Computed values

crystal	space group	system	functional	Einstein frequency along the stiffest axis (all other atoms fixed) [1/cm]	Einstein-oscillator wavenumber ν̃_E for one atom vibrating along its second-stiffest axis in an otherwise rigid lattice [1/cm]	single-atom vibrational frequency in the softest direction with all other atoms frozen [1/cm]
alpha-quartz silica	P3₂21	nitrogen–phosphorus complex (N_O–P_Si), charge +1, C1 symmetry, atom: the defect's P, with 3 O and 1 N as neighbours	DFT-r2SCAN	754	730	688
4H-silicon carbide	P6₃mc	carbon–hydrogen complex (Cᵢ–Hᵢ), 4H polytype, charge 0, Cs symmetry, atom: the defect's H, with 1 C as neighbours	DFT-r2SCAN	2824	1416	1140